First-principles data

r2SCAN shifted to the HSE06 gap gives K2VS2F (No. 164) a calculated absorption onset energy minus bandgap of 0.51 eV, an absorption threshold for vertical transitions at α = 10 μm⁻¹ of 2.17 eV, an absorption coefficient at 589 nm from direct transitions of 0.00 per μm and an ideal solar cell efficiency η (thickness L = 0.5 μm, direct absorption) of 13.9 %.
r2SCAN+rVV10 shifted to the HSE06 gap gives K3Y2PuSe6 (C2/m) a calculated absorption onset energy minus bandgap of 0.74 eV, an absorption threshold for vertical transitions at α = 10 μm⁻¹ of 4.17 eV, an absorption coefficient at 589 nm from direct transitions of 0.00 per μm and an ideal solar cell efficiency η (thickness L = 0.5 μm, direct absorption) of 3.1 %.
r2SCAN+rVV10 shifted to the HSE06 gap gives SrBi3O4Cl3 (No. 107) a calculated absorption onset energy minus bandgap of 0.49 eV, an absorption threshold for vertical transitions at α = 10 μm⁻¹ of 4.47 eV, an absorption coefficient at 589 nm from direct transitions of 0.00 per μm and an ideal solar cell efficiency η (thickness L = 0.5 μm, direct absorption) of 12.1 %.
r2SCAN+rVV10 shifted to the HSE06 gap gives BiAsSe3 (P21/m) a calculated absorption onset energy minus bandgap of 0.45 eV, an absorption threshold for vertical transitions at α = 10 μm⁻¹ of 1.52 eV, an absorption coefficient at 589 nm from direct transitions of 45 per μm and an ideal solar cell efficiency η (thickness L = 0.5 μm, direct absorption) of 17.2 %.